DFT results

With ωB97M-V//r2SCAN+rVV10, we obtain for the reaction OH* + BuSH → SBu* + H2O (BuSH = butanethiol) on low-cristobalite SiO2(101) carrying 4.9 single (non-geminal) silanols per nm² (slab cell with a surface area of 1.63 nm²) (remark: r2SCAN+rVV10 missed its lab check on barriers) a barrier height measured from the adsorbed state of 1.67 eV and a transition-state level, with the zero of energy at the separated reactants of 0.99 eV. With ωB97M-V//ωB97X-D3(BJ), we obtain for the gas-phase dissociation SiCpH⁻ (rearranged) → SiCp⁻ (rearranged) + H (remark: not checked against measurements; a ground state's spin is unsure) a dissociation energy D_0 of 2.89 eV. With RPBE//r2SCAN+rVV10, we obtain for the reaction HF(g) → HF(surface, split or whole) on hydroxylated rutile SnO2(110), with 4.7 terminal OH and 4.7 bridging OH per nm², after adsorbing 3.1 HF per nm² (A = 1.29 nm² per surface cell) (remark: not checked against measurements; sensitive to the slab's thickness) a mean reaction energy between zero coverage and this coverage of -0.72 eV and a mean energy change of the reaction on going from 1.6 nm⁻² to this coverage of -0.76 eV. With r2SCAN ΔSCF on r2SCAN+rVV10 geometries, we obtain for a C atom (in C6H6N; bonded to N and 2 C) of the adsorbed product of the step NH2* + aniline → NHPh* + NH3 on GaN(10-10), with one NH2 on each top Ga and one H on each top N (coverage 1.01 per nm²) (remark: its lab check passed, but had no case like this; the product may have lower forms) a C 1s core ionization energy (relative to the vacuum level of the surface with no adsorbate, calibrated using one experimental peak) of 289.56 eV. Calculations on D022 Pd3Nb (crystal structure from r2SCAN) with r2SCAN + Boltzmann transport with a constant mean free path (remark: this method missed its lab check; the bands' parts of the mean Hall coefficient nearly cancel, so unequal scattering could change even its sign) yield an apparent carrier conc. n_Hall at 295 K (from magnitude of avg. R_H) of 15.8 ×10²² cm⁻³ and a Hall mobility per nanometre of carrier mean free path (T = 295 K) of 0.296 cm²/(V s). Calculations on anatase TiO2 with 1 Sn for Ti in 8 formula units ((101) film at +2% biaxial strain, space group Cm, the ideal anatase cell's axes) with r2SCAN+rVV10 (remark: this method missed its lab check; r2SCAN+rVV10 missed a lab check of how strain shifts anatase's soft mode) yield a soft-mode wavenumber along a of 266 cm^-1, a soft phonon frequency for polarization along b of 74 cm^-1, an ω_soft (E ∥ c) of 294 cm^-1, a soft-mode dielectric strength normalised to the sum over all polar phonons (E ∥ a) of 0.55, a soft-mode share of the b-axis lattice permittivity of 0.30 and a fraction of the c-axis ionic permittivity due to the soft mode of 0.20. With r2SCAN+rVV10 + harmonic transition-state theory on rescaled rev-vdW-DF2 geometries and vibrations, we obtain for O migration toward the interior of CoSi at its Co/Si-terminated (100) facet (O coverage 1.3 atoms/nm², from the most stable surface site to the most stable subsurface site up to 2.15 Å deep) (remark: not checked against measurements; the slab may have a lower magnetic state) a log₁₀(k/s⁻¹) at 200 °C of -22.7, a log₁₀(k/s⁻¹) at 300 °C of -16.5 and a log₁₀(k/s⁻¹) at 400 °C of -12.2. Calculations on an O atom (bonded to 1 In, 1 Ga and 1 Zn; 3.16 Å from the defect) at an O vacancy (charge +2; the missing O was bonded to 2 Ga and 2 Zn; nearest metals Ga at 2.1 Å, Zn at 2.2 Å, Zn at 2.3 Å, Ga at 2.3 Å and In at 3.4 Å) in a-InGaZnO4 model prepared by cooling at 3 K/ps with r²SCAN (remark: such values missed their lab check; a learned potential made the glass) yield a ¹⁷O quadrupole coupling constant (C_Q) of 4.90 MHz and a quadrupole asymmetry parameter η of 0.60. With r2SCAN+rVV10, we obtain for a free-standing (011) slab of polar orthorhombic (Pca21) Hf0.5Zr0.5O2 with 8 cation layers (polar axis: c, cation order: alternating Hf/Zr planes, cell: 1×2 (75 Å²), positive face: 3 F⁻ added per cell, negative face: 3 O replaced with F per cell) (remark: not checked against measurements) an average bond length in cation layer 7 from the positive polar surface of 2.132 angstrom and an average bond length in cation layer 8 from the positive polar surface of 2.055 angstrom. Calculations on an isolated Cd⁰–Lu⁰ atom pair (lowest state found, E(AB) − E(A) − E(B)) with scalar-relativistic PBE0 (remark: not checked against measurements) yield an E_int at R = 0.4 Å of 7655.3 eV, an E_int at R = 0.45 Å of 5289.9 eV, an E_int at R = 0.5 Å of 3719.8 eV, an E_int at R = 0.6 Å of 1990.7 eV, an E_int at R = 0.7 Å of 1135.2 eV and an E_int at R = 0.8 Å of 662.9 eV. With HSE, we obtain for wurtzite-structure GaN with 16.7% of its cation sites occupied by Sc (0 GPa, Ga40Sc8N48 quasirandom supercell, single configuration) (remark: not checked against measurements) a stiffened longitudinal acoustic velocity along c of 7.64 km s⁻¹. Calculations on an isolated pair of neutral H and La atoms (lowest electronic state found, relative to the separate atoms) with scalar-relativistic LDA (remark: not checked against measurements) yield an E_int at R = 0.6 Å of 86.72 eV, an E_int at R = 0.7 Å of 53.15 eV, an E_int at R = 0.8 Å of 32.64 eV, an E_int at R = 0.9 Å of 19.93 eV, an E_int at R = 1 Å of 11.93 eV and an E_int at R = 1.1 Å of 6.792 eV. With scalar-relativistic LDA, we obtain for an isolated Ru⁰–Cs⁰ atom pair (collision: head-on, energy: CM frame, electronic state: lowest found) (remark: not checked against measurements) a turning-point distance for a collision energy of 1000 eV of 0.716 angstrom and a turning-point distance for a collision energy of 3000 eV of 0.517 angstrom. Calculations on an O atom (bonded to 2 In and 1 Ga; 3.03 Å from the defect) at an O vacancy (charge 0; the missing O was bonded to 4 In; nearest metals In at 1.7 Å, In at 2.1 Å, In at 2.2 Å, In at 2.4 Å and Ga at 3.4 Å) in amorphous indium gallium zinc oxide with an atomic ratio of In:Ga:Zn = 3:1:2 with HSE06 on r2SCAN geometries (remark: such values missed their lab check; a learned potential made the glass; includes a lasting rearrangement of the glass) yield a ¹⁷O quadrupole coupling constant (C_Q) of 4.89 MHz. With r2SCAN + a Boltzmann size-effect model, we obtain for orthorhombic Ru2Si (Pnma) ((110)-oriented single crystal, current in the (110) plane at 90° to [1-10], completely diffuse boundary scattering at the surfaces) (remark: not checked against measurements; its bulk resistivity comes from a calculation that missed its lab check) an electrical resistivity as a 5 nm thin film at 295 K of 64.3 micro-ohm cm, an electrical resistivity as a 10 nm thin film at 295 K of 55.0 micro-ohm cm and an electrical resistivity as a 20 nm thin film at 295 K of 50.5 micro-ohm cm. With transition-state theory on ωB97M-V//PBE0-D3(BJ) with Lindemann falloff, we obtain for the gas-phase reaction Nb(CH3O)5 → Nb(CH3O)3(HCHO) + CH3OH (remark: this method missed its lab check on main-group rates) a lg(k/s⁻¹) at 300 °C in 100 Pa of N2 of -4.1. Calculations on Rh(Me-amd)(CO)2 adsorbed on Rh(111) (Me-amd: N,N'-dimethylacetamidinate) with rev-vdW-DF2 yield a d_min(Rh_ads-Rh_surf) of 2.61 angstrom, a shortest N–Rh bond length between adsorbate and surface of 2.14 angstrom, a shortest C–Rh bond length between adsorbate and surface of 1.95 angstrom, a r_max(Rh–N), adsorbate-internal bonds of 2.08 angstrom, a r_max(C–N), adsorbate-internal bonds of 1.47 angstrom and a r_max(Rh–C), adsorbate-internal bonds of 2.54 angstrom. Calculations on the dissociation of adsorbed HCOO into adsorbed CO2 and H on Ir(111) with RPBE//rev-vdW-DF2 yield a transition-state energy relative to the adsorbed reactant of 1.23 eV. With PBEsol ΔSCF on r2SCAN+rVV10 geometries, we obtain for a surface Si atom (bonded to 4 Ni and Si, and to W of the adsorbate; 0.1 Å above the adsorbate-free surface's top heavy atom) beside reacted WCl6 (split into Cl4W (on Ni and Si) and 2 × Cl (on Si)) on pristine NiSi(010) in the Pnma setting with b as the smallest lattice parameter (adsorbed at a surface density of 0.89 × 10¹⁴ per cm²) (remark: its lab check passed, but had no case like this; the thin slab distorts; the surface is metastable, as it has a lower form; other products may be lower) a Si 2p3/2 binding energy (referenced to the Fermi level, calibrated to one measured line) of 99.32 eV and a binding energy offset of the silicon 2p3/2 photoemission peak from the substrate's own peak of -0.44 eV. With HSE06 on r2SCAN geometries, we obtain for N-substituted 4H-SiC (P63mc, 2.78% of C atoms replaced, dopant density 1.3×10²¹ cm⁻³) (neutral dopants periodically arranged on hexagonal sites (4 Si neighbors, symmetry 3m), undoped lattice constants from r2SCAN, SOC omitted) (remark: this method missed its lab check; another form is close in energy, and other methods may prefer it) a theoretical energy gap change due to doping, between the band edges of host character of -0.003 eV. With PBE0-D3(BJ)//ωB97X-D3(BJ), we obtain for the electron-impact fragmentation of TaOF3 gas into the cation TaOF2⁺ and the atomic anion F⁻ (remark: not checked against measurements) a thermochemical threshold at 0 K of 12.19 eV. With r2SCAN+rVV10, we obtain for the reaction GaCl(g) → GaCl* (adsorption of a growth species) on H/GaP(001)-(2×2) (one H on each dimer, 1.18 nm² cell) a shortest bond from the adsorbed Ga to the surface's P of 2.70 Å, a Hirshfeld charge of the adsorbed Ga atom of 0.17 e and a Hirshfeld charge of the adsorbed Cl atom of -0.25 e. With DD-RSH-CAM, we obtain for a beryllium substitutional on zirconium (Be_Zr) in tetragonal zirconium dioxide (ZrO2) (P42/nmc) (remark: this charge state isn't settled) a nearest-neighbor Be-O distance (charge state +4) of 1.52 angstrom, a Be off-site displacement, q = +4 of 1.10 angstrom, a nearest-neighbor Be-O distance (charge state +3) of 1.56 angstrom, a Be off-site displacement, q = +3 of 0.84 angstrom, a nearest-neighbor Be-O distance (charge state -2) of 1.61 angstrom and a Be off-site displacement, q = -2 of 1.01 angstrom. With ωB97M-V/SMD//B3LYP-D4 with no outer waters, we obtain for [CrO2(O2)(OH)]- (solvent: water) (roughly trigonal bipyramidal, singlet, ligand bound by 2 O; ligand, in any protonation state: peroxide) an intrinsic atomic orbital (IAO) charge of the Cr atom of 1.42 e, a net charge on the O2 ligand from IAO population analysis of -0.84 e, an IAO atomic charge averaged over the oxo O atoms of -0.57 e, an IAO fragment charge of the hydroxido ligand of -0.44 e and an IAO partial charge of the most positively charged hydrogen atom of 0.400 e. Calculations on an additional lithium atom in an a-C:H matrix with 36 atomic percent hydrogen (charge 0 e, most stable site in each amorphous cell, cell-averaged) with r2SCAN+rVV10 on r2SCAN geometries (remark: not checked against measurements; the glass is a bond-switching model; charge or spin leaves the guest in some cells) yield a solution energy relative to bulk Li of -0.22 eV and an incorporation energy relative to an isolated Li atom of -1.84 eV. Calculations on rs-Al0.67Sc0.33N with 33.3 cation% Ga (0 GPa, Sc16Al16Ga16N48 quasirandom supercell, single configuration) with HSE06 on r2SCAN+rVV10 geometries (remark: not checked against measurements) yield a valence band edge relative to the wurtzite VBM, with levels aligned at the anions of 0.83 eV and an E_CBM − E_CBM(wurtzite), aligned at the anions of -0.69 eV. With r2SCAN+rVV10, we obtain for Mo(CO)6 adsorbed on a full inhibitor layer of isopropanol (bound by iPrOH → C3H7O* + ½ H2; 3.9 per nm²), less one molecule per cell, on clean molybdenum (110) surface (slab cell with a surface area of 1.54 nm²) (remark: not checked against measurements) an adsorption energy for molecular (undissociated) adsorption, negative if favorable of -0.54 eV. With r2SCAN-D4/SMD//B3LYP-D4 with 12 explicit outer waters, we obtain for [Hg(H2O)6]²⁺ + C2H4NO2⁻ = [Hg(C2H5NO2)(OH)(H2O)]⁺ + 4 H2O (aqueous) (ligand, in any protonation state: glycinate) (remark: the same calculation in ωB97M-V/SMD missed its lab check; the method's mean absolute error on like measurements is 1.9 log units) a log K for binding at 25 °C of 9.4. Calculations on an O atom (bonded to 3 Ga; 3.51 Å from the defect) at interstitial H (charge +1; as a hydroxyl; nearest metals Ga at 2.5 Å, Ga at 2.6 Å, Ga at 2.9 Å, Ga at 3.0 Å and Ga at 3.3 Å) in non-crystalline Ga2O3 with HSE06 on r2SCAN geometries (remark: such values missed their lab check; a learned potential made the glass) yield a ¹⁷O quadrupole coupling constant (C_Q) of 4.01 MHz. With r2SCAN+rVV10, we obtain for the short-circuited Ru(0001)/Pca2_1-Hf0.5Zr0.5O2(111)/Ru(0001) heterostructure (6 cation planes thick, ordered alloy, hcp Ru strained to fit the film, abrupt single-domain model, polarization counted from cubic fluorite, with 1/4 O removed for each outermost cation at its top interface, at the top electrode) (remark: this method missed its lab check; includes any change in the interface's bonding) an electron barrier change ΔΦ_n upon polarization switching (away from the electrode minus toward it) of -0.19 eV, an electron barrier for polarization away from the electrode minus that for polarization toward it, with the difference scaled to a thick film of -0.18 eV and an effective screening length λ_eff of -0.024 angstrom. With LAK + Boltzmann transport with a constant mean free path, we obtain for half-Heusler BiNiZr (crystal structure from r2SCAN) (remark: not checked against measurements) a three-axis average of the transverse orbital MR at a field-mean free path product of 100 T nm of 0.47 %, a three-axis average of the transverse orbital MR at a field-mean free path product of 1000 T nm of 10 %, an orbital magnetoresistance with field parallel to current (average of three axes, B times mean free path = 100 T nm) of 0.35 % and an orbital magnetoresistance with field parallel to current (average of three axes, B times mean free path = 1000 T nm) of 5.9 %. Calculations on tetrakis(dimethylamido)titanium adsorbed on clean copper (111) surface (slab cell with a surface area of 0.88 nm²) with RPBE//r2SCAN+rVV10 (remark: not checked against measurements; crowded by its periodic images) yield an adsorption energy for molecular (undissociated) adsorption, negative if favorable of 1.78 eV.